orthorhombic Sr2CaAlO4F [Fmmm, #69] was studied in DFT (r2SCAN), where its Vzz(Ca) equals 2.41 ×10²¹ V/m², its electric field gradient asymmetry η at the calcium nucleus equals 0.15, its Ca quadrupolar coupling magnitude equals 2.38 MHz, its highest zero-field quadrupole resonance frequency of the Ca nuclei equals 0.509 MHz, its Vzz(Al) equals -1.67 ×10²¹ V/m² and its electric field gradient asymmetry η at the aluminum nucleus equals 0.28.